Calculated properties

r²SCAN gives LiPd2Cu9 in P-3m1 a density of states within about 0.4 eV of the Fermi energy of 0.301 states/eV per atom, a Voigt–Reuss–Hill shear modulus of 49.88 GPa, a VRH-averaged elastic modulus E of 134.2 GPa, an ω_max(Γ) of the simulation cell of 406.6 1/cm, an excess enthalpy over a mechanical mixture of Pm-3m PdCu3 and Pm-3m LiCu3 of -8.702 meV atom⁻¹ and a VRH Poisson's ratio of 0.346.
mBEEF gives trigonal PbFe2Ca3O9 in P-3m1 a density of states within about 0.4 eV of the Fermi energy of 0.127 states/eV per atom, a spin polarisation of the electronic states near the Fermi level of -14.65 % and a maximum local spin moment of 2.525 μ_B.